lone C ad-atom on W(110) / r2SCAN+rVV10 (remark: not checked against measurements) / adsorption energy from the free atom (negative if bound) -8.122 eV
the reaction Rh(CH2CHCH2)3* → Rh(CH2CHCH2)2(CH2CHCH)* + H* on Rh(111) precovered with 5.1 O per nm², 1.57 nm² cell / harmonic transition-state theory on RPBE//rev-vdW-DF2 (remark: any barrier to entering the layer is left out; may be too fast, as any rise to the separated fragments isn't counted) / log10 of the reaction probability per collision from the gas (300 °C, if the layer doesn't block it) -15.2